Simulation summary

At the r2SCAN+rVV10//rev-vdW-DF2 level, AlH₃Cl* + Cu* → AlH₂Cl* + CuH* on Al-terminated θ-CuAl₂(001) (remark: this method puts whole depositions too far uphill; the surface itself rearranges) shows a reaction energy (each species adsorbed separately) of 0.20 eV.